Relaxed structures from a DFT study of interstitial C near the interface of Al2O3 on 4H-SiC(0001)

They can include metastable forms and reference structures, such as a clean host or a free molecule. Learned potentials proposed many of the starting structures, and made any amorphous part.

A periodic cell (Al50C76H4O81Si75, charge -3, net moment 1 μB), relaxed in HSE06:
286
Lattice="11.0974 0 0 -0.4268 11.0892 0 0.2194 0.2714 24.2736" pbc="T T T"
C 8.169 0.946 0.147
C 6.532 6.823 0.088
C 7.343 3.888 0.19
C 0.402 8.348 0.186
C 8.657 9.076 0.228
C 5.575 9.802 0.226
C 0.095 0.247 0.302
C 5.167 1.636 0.304
C 10.356 3.213 0.266
C 1.341 5.395 0.35
C 2.578 10.621 0.332
C 9.465 6.109 0.427
C 2.225 2.516 0.48
Si 5.573 3.437 0.665
Si 6.862 8.521 0.729
Si 6.464 0.408 0.836
Si 8.613 2.681 0.799
Si 7.692 5.612 0.848
Si 1.766 7.177 0.772
Si 3.882 9.304 0.833
Si 9.008 10.826 0.826
Si 0.873 10.018 0.901
Si 3.479 1.225 1.002
Si 0.493 2.001 0.959
Si 2.856 4.401 1
Si 10.751 4.897 1.05
Si 9.89 7.84 0.956
C 4.131 5.918 1.572
C 6.453 0.423 2.742
C 8.581 2.646 2.733
C 5.561 3.4 2.68
C 1.734 7.087 2.744
C 6.881 8.55 2.689
C 3.876 9.28 2.746
C 9.01 10.788 2.737
C 0.456 1.903 2.83
C 7.702 5.591 2.768
C 9.854 7.828 2.825
C 0.896 10.031 2.792
C 3.465 1.161 2.852
C 2.579 4.092 2.89
C 10.713 4.862 2.887
C 4.683 6.298 2.893
Si 6.852 2.167 3.332
Si 5.165 8.042 3.349
Si 7.297 10.267 3.346
Si 1.746 0.665 3.419
Si 9.839 1.416 3.396
Si 3.887 2.908 3.429
Si 8.98 4.366 3.407
Si 6.001 5.085 3.398
Si 2.989 5.832 3.434
Si 0.053 6.606 3.429
Si 8.129 7.316 3.378
Si 2.178 8.779 3.394
Si 10.279 9.553 3.401
Si 4.323 10.998 3.387
Si 0.902 3.615 3.467
C 1.746 0.659 5.309
C 9.843 1.404 5.3
C 6.857 2.143 5.264
C 3.892 2.885 5.334
C 8.994 4.356 5.312
C 6.013 5.084 5.309
C 0.038 6.585 5.324
C 8.137 7.312 5.288
C 5.162 8.042 5.274
C 2.174 8.783 5.302
C 10.277 9.545 5.295
C 7.293 10.262 5.262
C 4.311 10.999 5.29
C 0.886 3.612 5.354
C 2.987 5.834 5.357
Si 6.443 0.409 5.886
Si 3.461 1.153 5.911
Si 0.462 1.887 5.923
Si 8.556 2.633 5.909
Si 5.596 3.373 5.932
Si 10.708 4.854 5.934
Si 7.713 5.587 5.919
Si 4.718 6.315 5.91
Si 9.844 7.812 5.904
Si 6.858 8.54 5.899
Si 3.888 9.271 5.903
Si 0.895 10.018 5.904
Si 8.989 10.765 5.899
Si 2.598 4.113 5.955
Si 1.74 7.062 5.951
C 6.437 0.401 7.786
C 3.458 1.147 7.804
C 0.473 1.881 7.808
C 8.56 2.625 7.81
C 5.602 3.369 7.832
C 10.719 4.849 7.83
C 7.73 5.587 7.812
C 4.737 6.311 7.822
C 1.743 7.058 7.843
C 9.849 7.809 7.789
C 6.861 8.538 7.796
C 3.885 9.273 7.8
C 0.894 10.012 7.788
C 8.991 10.76 7.788
C 2.609 4.101 7.859
Si 11.134 0.152 8.398
Si 8.131 0.89 8.422
Si 5.17 1.64 8.428
Si 10.28 3.111 8.407
Si 9.435 6.089 8.438
Si 6.446 6.809 8.444
Si 3.461 7.548 8.442
Si 0.457 8.29 8.425
Si 8.565 9.032 8.417
Si 5.589 9.766 8.439
Si 2.602 10.508 8.41
Si 2.183 2.376 8.451
Si 7.301 3.877 8.467
Si 4.321 4.586 8.485
Si 1.333 5.33 8.492
C 11.131 0.145 10.275
C 8.116 0.876 10.329
C 5.168 1.635 10.303
C 10.279 3.094 10.277
C 9.461 6.097 10.316
C 6.459 6.798 10.326
C 3.464 7.545 10.328
C 0.461 8.294 10.303
C 8.565 9.035 10.297
C 2.597 10.509 10.298
C 2.189 2.369 10.368
C 7.32 3.883 10.393
C 4.332 4.565 10.414
C 1.345 5.32 10.433
C 5.587 9.755 10.352
Si 3.477 1.127 10.919
Si 0.458 1.865 10.875
Si 8.582 2.598 10.859
Si 10.694 4.819 10.939
Si 9.858 7.826 10.928
Si 3.874 9.269 10.916
Si 0.885 10.017 10.879
Si 8.996 10.746 10.884
Si 6.397 0.388 10.977
Si 5.627 3.323 11.022
Si 2.631 4.072 11.037
Si 7.778 5.639 11.019
Si 4.759 6.323 10.961
Si 1.751 7.089 10.969
Si 6.871 8.513 10.979
H 0.424 1.815 12.355
H 4.748 6.347 12.445
O 8.564 2.485 12.535
O 10.568 4.644 12.515
O 0.861 9.944 12.535
O 9.117 10.794 12.529
O 6.217 0.448 12.618
O 3.567 1.092 12.577
O 7.969 5.823 12.638
O 1.794 7.284 12.576
O 9.764 7.988 12.58
O 6.929 8.39 12.576
O 3.74 9.383 12.564
O 5.708 3.127 12.661
O 2.755 3.922 12.734
Al 2.037 8.806 13.43
Al 8.108 7.479 13.523
Al 7.028 2.357 13.603
Al 4.319 10.908 13.599
Al 9.405 4.052 13.662
Al 10.146 9.5 13.652
Al 9.576 1.041 13.784
Al 3.534 2.4 13.865
Al 2.699 4.995 14.222
O 10.291 2.594 14.29
O 7.759 3.765 14.529
O 10.453 11.141 14.498
O 7.937 1.013 14.554
O 8.723 8.92 14.591
O 2.78 10.117 14.59
O 4.739 1.382 14.748
O 2.02 1.609 14.716
O 0.553 8.936 14.683
O 3.112 6.577 14.753
Al 1.087 10.903 14.889
O 3.846 3.839 14.987
O 1.228 4.344 15.041
O 9.77 5.241 14.971
O 5.304 10.128 15.048
Al 0.678 2.645 15.182
O 7.667 6.829 15.209
Al 7.994 5.132 15.647
Al 6.679 11.077 15.704
Al 0.112 5.41 15.935
Al 3.953 9.394 16.018
Al 8.231 8.359 16.206
O 0.964 6.821 16.415
Al 2.895 6.944 16.433
Al 4.687 1.2 16.517
Al 0.483 8.555 16.497
Al 4.404 4.108 16.647
O 2.375 8.679 16.701
O 0.812 10.608 16.662
O 6.421 1.27 16.816
O 0.105 2.218 16.813
O 6.189 4.22 16.79
O 4.595 7.803 16.821
O 7.432 9.953 16.845
O 9.828 8.505 17.068
O 3.671 10.772 17.113
O 8.872 4.965 17.221
O 3.225 5.334 17.302
O 4.112 2.545 17.516
O 0.273 4.668 17.583
Al 0.588 0.796 17.747
Al 6.895 2.807 17.666
O 7.387 7.376 17.695
Al 10.055 3.466 17.759
O 8.603 2.46 17.901
Al 2.138 10.125 17.947
Al 5.698 7.617 18.191
Al 8.689 6.339 18.32
Al 1.834 4.979 18.401
O 2.184 0.754 18.61
Al 7.186 10.151 18.613
O 9.924 11.173 18.642
O 0.701 8.996 18.664
Al 10.015 9.006 18.921
O 5.684 9.275 18.942
O 2.182 3.373 19.121
Al 3.428 1.966 19.238
O 7.575 0.684 19.346
Al 9.263 1.35 19.338
O 9.901 7.149 19.284
O 3.011 9.284 19.266
O 10.499 2.695 19.353
O 6.268 3.231 19.368
O 1.683 6.337 19.5
O 5.401 6.324 19.499
O 8.332 9.271 19.547
O 4.907 0.827 19.616
O 8.274 5.34 19.684
Al 4.397 10.141 19.818
Al 6.618 4.924 19.969
Al 1.728 8.216 19.995
Al 0.9 2.857 20.213
Al 6.397 1.64 20.39
Al 9.614 6.225 20.844
O 1.12 1.276 20.97
Al 4.307 6.44 20.99
O 10.25 9.558 20.976
O 9.428 0.927 21.237
O 3.516 2.253 21.176
O 0.727 4.24 21.224
O 3.354 4.997 21.223
O 2.844 7.422 21.278
Al 1.664 5.878 21.366
Al 8.535 9.033 21.361
O 4.345 9.709 21.508
O 7.513 2.743 21.603
O 0.104 6.97 21.566
O 8.499 7.281 21.628
O 1.45 9.296 21.562
Al 10.536 11.234 21.553
O 6.649 5.291 21.679
O 6.633 0.538 21.843
O 6.893 9 21.927
O 9.447 4.813 22.041
Al 2.357 1.202 22.298
O 5.127 7.107 22.328
Al 8.139 1.304 22.442
Al 3.672 3.707 22.375
Al 6.891 7.168 22.393
Al 2.991 8.974 22.434
Al 7.794 4.247 22.503
Al 0.037 8.596 22.463
Al 5.716 10.095 22.541
Al 10.979 4.315 22.794
O 0.586 0.549 23.133
O 9.328 9.373 23.086
O 2.812 10.938 23.122
O 1.327 5.381 23.202
O 2.436 2.709 23.268
H 5.314 1.792 23.489
H 9.716 6.409 23.61
C 4.515 4.666 23.928
Si 4.873 6.635 24.152
C 3.518 8.082 24.185

A periodic cell (Al50C76H4O81Si75, charge +1, net moment 1 μB), relaxed in HSE06:
286
Lattice="11.0974 0 0 -0.4268 11.0892 0 0.2194 0.2714 24.2736" pbc="T T T"
C 4.286 4.366 0.03
C 6.556 6.679 0.119
C 8.194 0.848 0.199
C 7.33 3.769 0.21
C 0.452 8.201 0.22
C 5.586 9.668 0.168
C 0.011 0.14 0.28
C 5.188 1.536 0.347
C 10.332 3.105 0.253
C 1.291 5.253 0.347
C 8.681 8.938 0.267
C 2.616 10.486 0.256
C 2.226 2.34 0.37
C 9.469 5.998 0.422
C 3.571 7.365 0.685
Si 6.5 0.305 0.829
Si 8.608 2.554 0.834
Si 5.623 3.293 0.822
Si 6.881 8.414 0.762
Si 0.87 9.937 0.813
Si 0.463 1.862 0.904
Si 2.656 4.079 0.948
Si 7.728 5.482 0.872
Si 1.668 7.009 0.919
Si 3.941 9.267 0.912
Si 8.99 10.711 0.909
Si 3.502 1.084 1.002
Si 9.903 7.715 1.001
Si 10.7 4.765 1.056
C 4.29 6.644 1.618
C 5.58 3.334 2.739
C 6.869 8.482 2.722
C 0.89 9.98 2.74
C 6.454 0.345 2.752
C 3.456 1.118 2.844
C 0.481 1.848 2.792
C 8.589 2.575 2.754
C 2.615 4.093 2.822
C 7.707 5.527 2.779
C 1.696 7.016 2.816
C 3.871 9.278 2.799
C 9.001 10.703 2.794
C 10.702 4.789 2.89
C 4.688 6.356 2.896
C 9.851 7.749 2.855
Si 1.741 0.602 3.422
Si 9.854 1.346 3.412
Si 6.878 2.079 3.376
Si 3.896 2.845 3.439
Si 8.977 4.285 3.442
Si 6.024 5.027 3.409
Si 8.129 7.256 3.418
Si 2.156 8.758 3.421
Si 10.285 9.485 3.425
Si 7.3 10.209 3.402
Si 4.325 10.984 3.438
Si 0.895 3.555 3.461
Si 2.923 5.798 3.513
Si 0.01 6.524 3.49
Si 5.179 8.117 3.478
C 1.746 0.596 5.311
C 9.857 1.347 5.307
C 6.864 2.081 5.283
C 3.885 2.83 5.323
C 0.901 3.555 5.338
C 8.99 4.295 5.326
C 6.001 5.05 5.296
C 8.137 7.26 5.312
C 5.166 8.023 5.342
C 2.174 8.737 5.316
C 10.29 9.481 5.314
C 7.296 10.209 5.3
C 4.311 10.959 5.321
C 3.015 5.787 5.361
C 0.035 6.516 5.358
Si 6.447 0.354 5.931
Si 3.452 1.096 5.938
Si 0.468 1.824 5.943
Si 8.565 2.568 5.934
Si 5.596 3.316 5.932
Si 7.716 5.536 5.937
Si 9.848 7.758 5.944
Si 0.894 9.965 5.948
Si 9.003 10.709 5.931
Si 2.601 4.045 5.967
Si 10.704 4.784 5.957
Si 4.737 6.283 5.953
Si 1.735 7.022 5.977
Si 6.877 8.498 5.96
Si 3.874 9.244 5.963
C 6.438 0.341 7.814
C 3.454 1.088 7.819
C 0.475 1.816 7.824
C 8.562 2.559 7.819
C 5.601 3.313 7.814
C 2.607 4.044 7.84
C 10.71 4.776 7.832
C 7.724 5.531 7.813
C 4.738 6.271 7.832
C 9.854 7.751 7.818
C 6.866 8.484 7.835
C 3.876 9.226 7.848
C 0.901 9.948 7.829
C 9.001 10.701 7.816
C 1.749 6.998 7.85
Si 8.134 0.829 8.449
Si 5.167 1.582 8.435
Si 10.276 3.039 8.436
Si 9.431 6.027 8.449
Si 10.716 11.173 8.448
Si 2.183 2.315 8.458
Si 7.306 3.818 8.457
Si 4.321 4.539 8.453
Si 1.32 5.266 8.473
Si 6.452 6.754 8.47
Si 3.456 7.499 8.479
Si 0.462 8.224 8.47
Si 8.572 8.975 8.457
Si 5.589 9.71 8.483
Si 2.597 10.459 8.476
C 8.114 0.812 10.345
C 5.168 1.585 10.306
C 10.267 3.014 10.308
C 4.326 4.526 10.342
C 9.449 6.031 10.315
C 6.457 6.741 10.346
C 8.568 8.97 10.329
C 10.724 11.149 10.331
C 2.192 2.314 10.36
C 7.318 3.829 10.364
C 1.322 5.24 10.372
C 3.451 7.486 10.374
C 0.474 8.198 10.358
C 5.58 9.696 10.389
C 2.597 10.46 10.38
Si 0.47 1.796 10.905
Si 8.553 2.535 10.89
Si 5.621 3.3 10.918
Si 2.622 4.035 10.945
Si 10.679 4.75 10.934
Si 8.997 10.685 10.914
Si 6.4 0.335 10.992
Si 3.477 1.101 10.967
Si 7.775 5.571 11.024
Si 4.758 6.257 10.957
Si 1.745 6.955 10.976
Si 9.849 7.748 10.961
Si 6.869 8.455 11.011
Si 3.871 9.211 10.985
Si 0.897 9.911 10.982
H 0.509 1.746 12.377
H 4.732 6.223 12.448
O 8.437 2.47 12.549
O 10.559 4.646 12.509
O 6.182 0.412 12.634
O 3.618 1.19 12.648
O 5.626 3.206 12.589
O 2.79 4.025 12.621
O 7.968 5.723 12.647
O 1.829 6.898 12.635
O 9.737 7.898 12.614
O 6.91 8.311 12.607
O 3.758 9.323 12.638
O 0.874 9.687 12.628
O 9.088 10.734 12.551
Al 4.063 2.918 13.53
Al 8.1 7.397 13.536
Al 4.232 10.892 13.504
Al 9.355 4.021 13.623
Al 6.901 2.309 13.716
Al 1.996 8.465 13.697
Al 10.133 9.414 13.685
Al 9.572 0.996 13.786
Al 2.548 5.378 13.939
O 10.344 2.562 14.108
O 10.426 11.051 14.492
O 7.956 0.995 14.591
O 5.12 1.907 14.627
O 7.736 3.716 14.569
O 8.691 8.862 14.63
O 3.942 4.355 14.708
O 2.687 10.057 14.687
O 2.818 7.033 14.756
O 0.45 8.764 14.799
O 1.267 4.465 14.924
O 1.98 1.516 15.001
O 9.76 5.184 14.97
Al 1.027 10.903 14.978
Al 0.711 2.702 15.052
O 7.609 6.769 15.205
O 5.069 10.537 15.226
Al 7.975 5.091 15.666
Al 6.69 11.176 15.783
Al 0.117 5.407 15.917
Al 3.754 9.555 16.139
Al 4.745 1.229 16.23
Al 8.077 8.321 16.192
Al 4.454 4.274 16.384
Al 2.791 7.078 16.517
O 10.915 2.283 16.592
O 0.898 6.824 16.614
Al 0.291 8.53 16.598
O 0.516 10.511 16.749
O 6.218 4.309 16.756
O 4.473 7.949 16.808
O 6.408 1.343 16.902
O 7.379 9.985 16.863
O 2.245 8.778 16.978
O 4.018 2.65 17.082
O 8.944 5.032 17.234
O 3.257 5.419 17.215
O 9.606 8.215 17.229
O 3.482 11.003 17.206
O 0.392 4.566 17.518
Al 0.273 0.925 17.591
O 7.216 7.397 17.642
Al 6.85 2.91 17.704
Al 10.051 3.506 17.695
O 8.538 2.628 18.138
Al 1.86 10.215 18.07
Al 8.718 6.54 18.173
Al 5.588 7.747 18.172
Al 1.932 4.88 18.307
O 1.845 0.91 18.456
Al 3.289 1.951 18.534
O 9.627 11.193 18.505
Al 7.085 10.278 18.636
O 0.426 8.922 18.756
O 5.509 9.457 18.798
Al 9.801 9.472 19.036
O 10.729 2.529 19.13
O 2.383 3.367 19.164
O 6.15 3.43 19.35
Al 9.177 1.462 19.433
O 10.069 6.688 19.357
O 7.384 0.775 19.508
O 4.664 1.198 19.462
O 7.973 5.604 19.539
O 8.123 9.19 19.518
O 1.715 6.113 19.557
O 5.215 6.5 19.557
O 2.732 9.916 19.6
Al 4.354 10.527 19.556
Al 0.528 7.406 19.687
Al 6.385 5.107 19.89
Al 1.02 2.749 20.167
Al 6.036 2.011 20.462
Al 9.223 5.965 20.764
O 10.031 9.653 20.888
Al 4.137 6.667 21.018
O 9.82 1.203 21.116
O 1.616 1.339 21.103
O 0.704 4.132 21.207
O 2.853 7.764 21.295
O 4.479 10.224 21.329
O 3.336 5.123 21.434
Al 1.621 5.767 21.448
Al 8.293 9.111 21.426
Al 2.733 9.504 21.376
O 0.299 7.125 21.468
O 4.531 2.438 21.641
Al -0.18 11.179 21.56
O 6.619 5.115 21.669
O 8.544 7.215 21.698
O 6.563 8.497 21.682
O 7.362 2.362 21.754
O 9.324 4.576 21.929
O 1.086 9.833 21.889
O 7.393 10.685 21.972
Al 3.077 1.416 22.152
Al 8.582 1.073 22.442
Al 6.892 6.927 22.373
Al 5.87 9.905 22.431
Al 7.689 3.961 22.508
O 5.019 6.808 22.495
Al 3.963 3.902 22.557
Al -0.036 8.59 22.554
Al 10.89 4.133 22.738
O 9.321 9.112 23.134
O 2.954 11.06 23.099
O 10.996 0.598 23.182
O 2.591 2.789 23.176
O 1.162 5.353 23.212
H 5.389 1.788 23.529
H 9.703 6.32 23.603
Si 5.019 6.4 24.095

A periodic cell (Al50C75H4O81Si75), relaxed in r2SCAN:
285
Lattice="11.0974 0 0 -0.4268 11.0892 0 0.2194 0.2714 24.2736" pbc="T T T"
C 3.297 7.727 0.019
C 8.133 0.935 0.133
C 10.313 3.192 0.245
C 7.295 3.885 0.185
C 6.407 6.795 0.183
C 0.371 8.331 0.169
C 8.604 9.051 0.235
C 5.537 9.798 0.222
C 0.052 0.207 0.28
C 5.12 1.659 0.287
C 2.555 10.58 0.339
C 2.149 2.423 0.446
C 1.273 5.369 0.354
C 9.406 6.106 0.404
Si 5.555 3.439 0.729
Si 6.435 0.415 0.82
Si 8.573 2.664 0.789
Si 1.691 7.16 0.771
Si 6.812 8.53 0.753
Si 8.964 10.812 0.815
Si 0.414 1.952 0.94
Si 2.62 4.185 0.927
Si 7.654 5.591 0.861
Si 9.851 7.829 0.945
Si 3.872 9.29 0.864
Si 0.837 10.002 0.894
Si 3.456 1.185 0.997
Si 10.672 4.879 1.029
C 6.441 0.434 2.728
C 8.575 2.649 2.723
C 5.566 3.405 2.691
C 1.733 7.091 2.721
C 6.889 8.566 2.699
C 9.009 10.797 2.725
C 3.455 1.172 2.836
C 0.458 1.914 2.808
C 2.611 4.14 2.801
C 7.714 5.598 2.772
C 9.853 7.831 2.81
C 3.869 9.301 2.76
C 0.888 10.034 2.778
C 10.703 4.866 2.862
C 4.739 6.356 3.054
Si 6.863 2.163 3.346
Si 1.736 0.669 3.419
Si 9.837 1.424 3.398
Si 3.897 2.911 3.418
Si 0.896 3.633 3.441
Si 8.985 4.36 3.418
Si 6.038 5.08 3.389
Si 2.98 5.867 3.399
Si 0.04 6.605 3.425
Si 8.138 7.326 3.39
Si 5.187 8.119 3.361
Si 2.168 8.799 3.396
Si 10.271 9.559 3.402
Si 7.302 10.294 3.355
Si 4.32 11.023 3.401
C 1.746 0.666 5.298
C 9.848 1.415 5.292
C 6.861 2.149 5.263
C 3.891 2.893 5.309
C 0.907 3.626 5.32
C 9.003 4.36 5.309
C 6.018 5.097 5.314
C 3.028 5.85 5.321
C 0.047 6.59 5.308
C 8.146 7.32 5.288
C 5.169 8.057 5.296
C 2.173 8.795 5.292
C 10.277 9.551 5.287
C 7.297 10.277 5.259
C 4.312 11.013 5.288
Si 6.446 0.417 5.902
Si 3.457 1.159 5.917
Si 0.468 1.897 5.923
Si 8.563 2.638 5.924
Si 5.597 3.369 5.935
Si 2.609 4.113 5.949
Si 10.719 4.86 5.937
Si 7.734 5.596 5.929
Si 4.741 6.329 5.932
Si 1.742 7.081 5.941
Si 9.855 7.822 5.913
Si 6.883 8.558 5.912
Si 3.877 9.295 5.914
Si 0.89 10.03 5.911
Si 8.997 10.777 5.909
C 6.442 0.406 7.788
C 3.461 1.155 7.797
C 0.478 1.89 7.799
C 8.564 2.629 7.811
C 5.604 3.376 7.823
C 2.617 4.113 7.839
C 10.725 4.85 7.82
C 7.732 5.59 7.812
C 4.744 6.317 7.821
C 1.755 7.056 7.823
C 9.856 7.811 7.786
C 6.866 8.543 7.798
C 3.89 9.278 7.798
C 0.899 10.017 7.784
C 8.998 10.766 7.788
Si 11.14 0.159 8.41
Si 8.137 0.895 8.435
Si 5.174 1.642 8.436
Si 10.284 3.114 8.42
Si 9.444 6.09 8.446
Si 3.466 7.554 8.448
Si 0.463 8.295 8.428
Si 8.576 9.039 8.429
Si 2.603 10.516 8.42
Si 2.187 2.383 8.452
Si 7.304 3.878 8.477
Si 4.326 4.591 8.49
Si 1.335 5.332 8.492
Si 6.454 6.814 8.457
Si 5.595 9.773 8.451
C 11.141 0.147 10.284
C 8.123 0.877 10.332
C 5.173 1.637 10.302
C 10.282 3.094 10.285
C 9.463 6.095 10.318
C 6.463 6.8 10.333
C 3.466 7.546 10.328
C 0.468 8.293 10.298
C 8.572 9.036 10.301
C 2.605 10.51 10.299
C 2.195 2.374 10.36
C 7.319 3.881 10.395
C 4.333 4.569 10.408
C 1.345 5.318 10.418
C 5.591 9.757 10.356
Si 3.481 1.129 10.924
Si 0.466 1.868 10.892
Si 8.583 2.599 10.877
Si 9.864 7.821 10.938
Si 3.88 9.268 10.929
Si 0.895 10.014 10.896
Si 9.003 10.748 10.9
Si 6.406 0.391 10.985
Si 5.624 3.325 11.031
Si 2.631 4.077 11.035
Si 10.697 4.819 10.954
Si 7.78 5.634 11.031
Si 4.761 6.324 10.971
Si 1.75 7.08 10.968
Si 6.876 8.517 10.993
H 0.451 1.822 12.37
O 8.551 2.493 12.546
O 10.573 4.654 12.53
H 4.745 6.342 12.456
O 0.881 9.922 12.548
O 9.12 10.791 12.54
O 6.227 0.456 12.624
O 3.569 1.094 12.579
O 7.97 5.809 12.649
O 1.788 7.245 12.576
O 9.769 7.977 12.586
O 6.932 8.389 12.589
O 3.753 9.367 12.574
O 5.68 3.129 12.67
O 2.751 3.94 12.724
Al 8.106 7.47 13.541
Al 2.049 8.753 13.468
Al 7.006 2.34 13.624
Al 4.326 10.904 13.602
Al 9.392 4.058 13.675
Al 10.157 9.489 13.664
Al 9.586 1.038 13.805
Al 3.568 2.435 13.848
Al 2.692 5.043 14.2
O 10.298 2.6 14.291
O 7.742 3.75 14.548
O 10.472 11.135 14.503
O 7.949 1.004 14.566
O 8.728 8.914 14.6
O 2.79 10.116 14.6
O 4.776 1.41 14.732
O 2.049 1.626 14.723
O 3.08 6.645 14.739
O 0.558 8.905 14.688
Al 1.109 10.919 14.881
O 3.861 3.891 14.962
O 1.237 4.369 15.039
O 9.749 5.247 14.991
O 5.312 10.134 15.052
Al 0.696 2.662 15.172
O 7.644 6.824 15.225
Al 7.95 5.117 15.671
Al 6.696 11.067 15.711
Al 0.108 5.421 15.931
Al 3.958 9.399 16.015
Al 8.225 8.347 16.207
Al 2.895 6.96 16.438
Al 4.699 1.199 16.495
O 0.968 6.818 16.454
Al 0.479 8.552 16.491
Al 4.421 4.131 16.62
O 2.376 8.687 16.718
O 0.811 10.599 16.658
O 6.429 1.264 16.826
O 0.108 2.219 16.806
O 6.21 4.249 16.792
O 4.601 7.806 16.817
O 7.434 9.939 16.862
O 9.822 8.497 17.079
O 3.68 10.778 17.121
O 8.861 4.941 17.245
O 3.243 5.348 17.296
O 4.129 2.556 17.491
Al 6.903 2.808 17.647
O 0.276 4.666 17.589
Al 0.581 0.786 17.726
Al 10.055 3.461 17.737
O 7.389 7.364 17.715
O 8.605 2.442 17.898
Al 2.141 10.128 17.938
Al 5.702 7.619 18.176
Al 8.692 6.325 18.323
Al 1.844 4.982 18.372
O 2.184 0.765 18.6
Al 7.177 10.146 18.619
O 0.688 9.004 18.686
O 9.93 11.158 18.661
Al 9.999 9.005 18.907
O 5.683 9.261 18.964
O 2.225 3.389 19.136
Al 3.449 1.973 19.171
Al 9.256 1.352 19.315
O 10.501 2.691 19.345
O 9.895 7.143 19.304
O 3.004 9.273 19.275
O 7.571 0.676 19.36
O 6.256 3.225 19.365
O 1.724 6.328 19.516
O 5.388 6.331 19.515
O 4.888 0.812 19.623
O 8.313 9.257 19.573
O 8.251 5.351 19.714
Al 4.391 10.126 19.815
Al 6.597 4.912 19.961
Al 1.714 8.222 19.981
Al 0.91 2.849 20.173
Al 6.375 1.626 20.377
Al 9.599 6.204 20.839
Al 4.251 6.454 20.923
O 1.163 1.276 20.954
O 10.228 9.542 21.005
O 9.447 0.95 21.233
O 3.609 2.266 21.231
O 0.734 4.22 21.211
O 3.365 5.002 21.285
O 2.817 7.425 21.321
Al 1.634 5.868 21.355
Al 8.503 9.004 21.366
O 4.339 9.653 21.516
Al 10.552 11.237 21.502
O 7.467 2.719 21.621
O 0.092 6.949 21.58
O 1.436 9.305 21.572
O 6.627 5.271 21.705
O 8.506 7.244 21.697
O 6.646 0.49 21.83
O 9.435 4.777 22.038
O 6.848 8.906 21.96
Al 2.413 1.168 22.245
O 5.077 7.013 22.346
Al 8.144 1.278 22.416
Al 3.658 3.71 22.403
Al 6.876 7.104 22.38
Al 0.008 8.595 22.431
Al 2.966 8.965 22.439
Al 7.792 4.212 22.491
Al 5.708 10.072 22.531
Al 10.962 4.256 22.758
O 0.586 0.518 23.109
O 9.271 9.37 23.093
O 2.83 10.887 23.116
O 2.424 2.672 23.243
O 1.31 5.338 23.195
H 5.297 1.829 23.465
H 9.666 6.4 23.588
Si 4.824 6.655 24.005
C 4.403 4.777 24.196
